Calculations on Ba2La8Al2Sb2O3 (No. 123) with r2SCAN+rVV10 yield a shear modulus of 32 GPa and a Young's modulus of 81 GPa. With r²SCAN, we obtain for LiCdInI3Br (Pnma) a shear modulus of 6 GPa and a Young's modulus of 15 GPa. With r2SCAN+U+rVV10, we obtain for triclinic CuWO4 a shear modulus of 62 GPa and a Young's modulus of 160 GPa. With r²SCAN, we obtain for NaZr3N4 (No. 166) a shear modulus of 102 GPa and a Young's modulus of 253 GPa.